Crystal  Symmetry  Case  Theory  Calculated VBM–CBM gap [eV]
TiNbMoCo  Imm2  (010)-oriented surface, 6.4 Å thin film  HSE06  0.0